Compound; Space group; Case; Method; Remark; Result
Pt(111)/amorphous Al2O3/Pt(111) stack; -; "Al atom (bonded to 4 O at 1.75 to 1.81 Å; 5.4 Å into the amorphous Al2O3 from the electrode's outer plane) in a stack"; r2SCAN ΔSCF; "atoms' shifts narrowly missed their lab check; one small model of the interface; the shift's zero is unsure by a few tenths of an eV; the frozen core made Al's shifts 12% off in test molecules"; Al 2p binding energy shift relative to the average in amorphous Al2O3 at 3 to 5.5 Å from the metal 0.48 eV
gas-phase reaction Te(vinyl)2 → Te(vinyl) + vinyl; -; -; a collision-limit estimate on ωB97M-V//PBE0-D3(BJ); not checked against measurements; "log10 of an upper bound on the high-pressure rate constant in s⁻¹ at 200 °C -9.1; log10 of an upper bound on the high-pressure rate constant in s⁻¹ at 300 °C -4.2; log10 of an upper bound on the high-pressure rate constant in s⁻¹ at 400 °C -0.8"
4H-SiC; P63mc, #186; point defect F_i, in its lowest form at each charge; HSE06 hybrid DFT; not checked against measurements; "trace of the relaxation volume tensor for q = -1, EF at the VBM 8.8 Å^3; relaxation volume at charge -1, Fermi level at the bottom of the conduction band 8.5 Å^3; slope of defect formation energy vs. (001) biaxial tensile strain, charge state -1, Fermi level at VBM -192 meV/%; formation energy strain slope, uniaxial tension ∥ [100], q = -1, EF − E_VBM = 0 -76 meV/%"
gas-phase dissociation TiMeF → TiF + CH3; -; -; B2GP-PLYP-D3(BJ)//ωB97X-D3(BJ); not checked against measurements; energy required to break the bond at T = 0 K 2.71 eV
Sc(cyclo[CCHCHCHCH])CpCl adsorbed on Al/Sc-terminated Al3Sc(111); -; -; optB88-vdW//rev-vdW-DF2; the same calculation in rev-vdW-DF2 missed its lab check; ΔE_form (ref. Sc(s), CH4(g), HCl(g), H2(g)) 5.56 eV
amorphous InGaZnO4 with 6.9 OH per nm²; -; "surface Zn atom (bonded to 4 O, and to Cl of the adsorbate; 3.4 Å below the adsorbate-free surface's top heavy atom) beside intact adsorbed SiCl4, coverage 0.86 per nm²"; r2SCAN ΔSCF on r2SCAN+rVV10 geometries; "its lab check passed, but had no case like this; one small patch, and a learned potential made the glass; the surface is metastable, as it has a lower form; at best metastable, as a reacted form is lower"; "Zn 2p3/2 binding energy shift relative to the substrate peak 0.25 eV; initial-state contribution to the Zn 2p3/2 core-level shift relative to the substrate peak 0.11 eV; Zn 2p3/2 final-state shift vs. the substrate line 0.14 eV"
elementary step TiCl2(ads) + H(ads) → TiCl(ads) + HCl(ads) on C54-TiSi2(111) with Si termination; -; -; RPBE//rev-vdW-DF2; -; energy barrier measured from the isolated adsorbed reactants 1.31 eV
dissociative ionization of gaseous WSCl2 into WSCl + Cl⁺ + 2 e⁻ by electron impact; -; -; r2SCAN-D4//ωB97X-D3(BJ); "not checked against measurements; a ground state's spin is unsure"; 0 K thermochemical limit for the reaction 17.66 eV
organosilicate glass (SiCOH) with 25% of its bridges as Si-CH2-Si (Si32C16O48H32 model); -; one triplet O2 molecule, at one cell's bottleneck, in a ring of 7 Si, 1 C and 6 O atoms, centred 2.02 Å from the nearest atom of the undisturbed glass, closest contact O to H 2.19 Å, at the transition state; r2SCAN+rVV10; "the glass is a bond-switching model; the search can miss sites where the gas takes an electron or reacts"; "net Bader charge on the molecule -0.04 e; guest-to-free-molecule spin moment ratio 0.98; molecular bond length 1.224 Å; greatest distance moved by any atom of the glass 0.56 Å; E_strain (glass) 0.42 eV"
wurtzite Al0.67Sc0.33N with Mg on 8.33% of the cation sites and Ti on 8.33% of the cation sites; -; stress-free, one quasi-random Al24Sc16Ti4Mg4N48 cell, single domain; r2SCAN+rVV10; not checked against measurements; "31 component of the piezoelectric stress tensor e -0.74 C/m²; 15 component of the piezoelectric stress tensor e -0.17 C/m²; effective thin-film piezoelectric coefficient e31,f -3.84 C/m²"
α-Al2O3(0001) hydroxylated to 15.3 bridge-bonded OH per nm²; -; ordered monolayer of the silanetriol C11H26O3Si (O-H* + R-Si(OH)3 → O-Si(OH)2R* + H2O, R = undecyl), 5.11 molecules per nm², 1 per cell; r2SCAN+rVV10 on rev-vdW-DF2 geometries; "this kind of calculation missed its lab check; such changes were mostly too negative; the silanes aren't cross-linked"; WF shift vs. uncoated substrate (flat-band vacuum-level step) 1.02 eV
a-Si3N4 with 4.3 NH2/nm² and 4.3 NH/nm²; -; reaction N-H* + HfCp2Me2 → N-Hf(C5H5)2Me* + CH4 (HfCp2Me2 = bis(cyclopentadienyl)dimethylhafnium), 1.16 nm² cell; rev-vdW-DF2//r2SCAN+rVV10; "r2SCAN+rVV10 missed its lab check on barriers; its edge-sharing tetrahedra may be unusually reactive; one patch of a glass that a learned potential made; the slab has a lower form"; "activation barrier from the adsorbed state 0.91 eV; apparent activation energy relative to the separated reactants 0.18 eV"